Within LC-ωPBE, MgZnSe2 (magnesium zinc selenide) (space group P-4m2) (at 3 GPa) is found to have a calculated min. direct gap of 7.750 eV.
orthorhombic Sb2Se3 (space group Pnma) was studied in PBE0 (remark: doubtful: the k-mesh, or the interpolation on it, may be too coarse), where its calculated min. direct gap equals 1.944 eV. In experiments on it, the smallest direct gap is 1.17 eV (orthorhombic, 298 K).